Calculated properties

r2SCAN predicts that Sn2AgCuSr [I-4m2] has a colour CIELAB (L*) of 72, a colour CIELAB (a*) of 2, a colour CIELAB (b*) of -10 and a colour CIELAB (C*) of 10.

r2SCAN gives ZnPb2TeO6 [C2/m] a nearest neighbours (Te–O) of 1.93 Å, a nearest neighbours (Zn–O) of 2.08 Å and a nearest neighbours (Pb–O) of 2.61 Å.

r2SCAN gives Ti4ScN6 [Cmcm] a nearest neighbours (Ti–N) of 1.90 Å and a nearest neighbours (Sc–N) of 2.17 Å.

r2SCAN gives NiCuAu4 [C2/m] a resistivity times mean free path along worst axis of 12.4 ×10⁻¹⁶ Ω m² and a spin polarisation of current of 44 %.

HSE06 predicts that K2ThAs2O8 [P21/c] has a calculated band gap of 6.18 eV.

r²SCAN+U gives U2SrK2O7 [I4/mmm] a net moment of 0.00 μB/atom.

r2SCAN gives Mn9NbHf2 [R-3m] a sizes of spin moments (with spin-orbit coupling, Hf) of 0.19 μB.

r2SCAN gives ordered Ni3Ge0.5Si0.5 [P4/mmm] a colour CIELAB (L*) of 82, a colour CIELAB (a*) of 0.00, a colour CIELAB (b*) of 7 and a colour CIELAB (C*) of 7.

HSE06 predicts that ULi6S6 [R-3m] has a calculated least direct gap of 2.15 eV, a calculated band gap with spin-orbit coupling of 1.87 eV and a calculated least direct gap with spin-orbit coupling of 1.87 eV.

r²SCAN shifted to the HSE06 gap gives Nb2InF11 [Ibam] a refractive index at long wavelengths of 1.64, an electronic permittivity of 2.68, a refractive index at 589 nm of 1.68, a birefringence at long wavelengths of 0.068, a birefringence at 589 nm of 0.089 and a Abbe number of 16.

r2SCAN predicts that ZrMg14Sc [P4/mmm] has a states at the Fermi level per eV per atom of its element (Sc 3d) of 1.72 and a states at the Fermi level per eV per atom of its element (Zr 4d) of 2.44.

r2SCAN gives Pu2ZnSi3 [Fmmm] a nearest neighbours (Si–Si) of 2.33 Å, a nearest neighbours (Zn–Si) of 2.34 Å and a nearest neighbours (Pu–Si) of 3.08 Å.

r2SCAN predicts that FeV3 [P4/mmm] has a colour CIELAB (L*) of 79, a colour CIELAB (a*) of 3, a colour CIELAB (b*) of 1 and a colour CIELAB (C*) of 3.

r²SCAN+rVV10 shifted to the HSE06 gap predicts that TlNa2Br5 [Cmcm] has a calculated onset above band gap of 0.10 eV, an onset of direct absorption at 10 per μm of 2.52 eV, a direct absorption at 589 nm of 5.5 per μm and an efficiency of an ideal solar cell 0.5 μm thick by direct absorption of 27.4 %.

r2SCAN predicts that Ta6NbPt [Amm2] has an elastic constant (C44) of 51.8 GPa, an elastic constant (C55) of 54.6 GPa and an elastic constant (C66) of 61.4 GPa.

r²SCAN+U predicts that UTl2KI6 [R3] has a distance to the next valence band of its spin of 0.00 eV and a distance to the valence top of the other spin of 1.12 eV.